Calculated properties

According to PW6B95-D3(BJ)//ωB97X-D3(BJ), the gas-phase formation of ZrH3Cl and SiH3Cl from ZrH2Cl2 and SiH4 via ligand exchange (remark: not checked against measurements; the saddle lies below the separated products) has an activation enthalpy at 298 K relative to the separated reactants on the singlet surface of 88.8 kJ/mol.
At the DFT-r2SCAN level, a Ga atom (bonded to 4 O; 3.81 Å from the defect) at an O vacancy holding one H (charge -1; as H on metal; the missing O was bonded to 1 In and 2 Ga; nearest metals Ga at 1.8 Å, Ga at 2.0 Å, In at 2.5 Å, Zn at 3.3 Å and Ga at 3.4 Å) in amorphous In-Ga-Zn oxide (In:Ga:Zn = 1:4:1) (remark: such values missed their lab check; a learned potential made the glass; it may ionize in a larger cell; metals trap two of the electrons, and in HSE06 such forms are almost never as stable as charge +1) shows a ⁷¹Ga C_Q of 12.9 MHz and a quadrupolar asymmetry parameter η_Q of 0.68.
According to ωB97M-V//r2SCAN+rVV10, ZrCp(NMe2)3 adsorbed on Si(100)-(2×1), with one F on each dimer atom (coverage 0.85 per nm², intact) (remark: not checked against measurements; at best metastable, as a reacted form is lower in r2SCAN+rVV10) has an adsorption energy, defined as E(adsorbate/surface) − E(surface) − E(free adsorbate) of -1.70 eV.
At the LAK on r2SCAN geometries level, an O atom (bonded to 1 In and 2 Ga; 3.77 Å from the defect) at an O vacancy holding two H (charge 0; as two H on metals; the missing O was bonded to 2 Ga and 1 Zn; nearest metals Zn at 1.7 Å, Ga at 1.9 Å, Ga at 2.1 Å, Ga at 3.1 Å and Zn at 3.3 Å) in amorphous In-Ga-Zn oxide (In:Ga:Zn = 1:2:1) (remark: such values missed their lab check; a learned potential made the glass) shows a NQCC C_Q for ¹⁷O of 4.78 MHz.
At the DFT-r2SCAN level, Cl on O's site next to N on O's site in Cu2O in Pn-3m (charge 0, Cs symmetry, local vibrational mode: the 2nd highest of 2 found about its light atoms) (remark: its lab check passed, but had no case like this; the structure may be metastable in r2SCAN; may lie within the host's longitudinal optical band) shows a mode frequency (harmonic) of 662 cm⁻¹.
At the rev-vdW-DF2 level, MoOCl4* + Si* → MoOCl3* + SiCl* on Mo(321) predosed to 5.4 Si per nm² (1.11 nm² cell) (remark: this method missed its lab check on clean surfaces' barriers; only an estimate, as no saddle converged; the clean surface's value is doubtful; the top lies below the separated reactants or products) shows a transition-state energy relative to that on the clean surface, both referenced to the gas phase of 3.23 eV.
At the RPBE on r2SCAN geometries level, the point defect Hf_Si in RuSi in Pm-3m, no. 221 (rich limits set by the pure elements or spontaneous vacancies, ignoring other compounds) (remark: not checked against measurements) shows a heat of solution of bulk hafnium at the Ru-rich limit of -0.46 eV and a heat of solution of bulk hafnium at the Si-rich limit of 0.02 eV.
At the LC-ωPBE-D3(BJ)/SMD//B3LYP-D4 with no outer waters level, the aqueous conversion of [Sn(C10H12N2O8)(H2O)2] (square antiprismatic, singlet, ligand bound by 2 amine N and 4 carboxyl O) to [Sn(C10H12N2O8)(H2O)] (pentagonal bipyramidal, singlet, ligand bound by 2 amine N and 4 carboxyl O) (balanced by liquid water; ligand, in any protonation state: ethylenediaminetetraacetate) (remark: not checked against measurements) shows a standard Gibbs free energy change at 25 °C of -28.3 kJ/mol.